Simulation summary

atomic N adsorbed on hydroxylated α-Al2O3(0001), with 15.3 bridging OH per nm² (coverage 0.73 per nm², reacted: NH (with H from the surface, on O)) was studied in RPBE-D3//r2SCAN+rVV10 (remark: not checked against measurements; other products may be lower), where its reactive adsorption energy relative to the gas-phase molecule (negative = exothermic) equals -2.12 eV.

Within rev-vdW-DF2, Ni(CO)4 on an initially clean (110) surface of NiAl (coverage 1.08 per nm², reacted: split into NiC3O3 (on Al and Ni) and CO (on Ni), 1 Ni-C bond opened) (remark: the same calculation in r2SCAN+rVV10 missed its lab check; other products may be lower) is found to have a reactive adsorption energy relative to the gas-phase molecule (negative = exothermic) of -2.15 eV.